DFT results

formula  symmetry  case  theory  result
Zn4Cd2PbSnTe8  Pm  -2.4% equibiaxial strain in (010)  GGA-PBE  energy relative to the unstrained cell 5.637 meV/atom; mean in-plane stress, positive in tension -1.049 GPa
Na2TaNbO6  Fm-3m  -1% uniaxial strain along [110]  GGA-PBEsol  energy relative to the unstrained cell 0.965 meV/atom; uniaxial stress, positive in tension -2.380 GPa